Compound  Symmetry  Method  Remark  Mixing energy relative to Bi2Se2Te and Bi2S2Te in the R-3m structure [meV per atom]
Bi6Se2S4Te3  Cm  revTPSS  doubtful: it includes the strain energy of another functional's geometry  0.437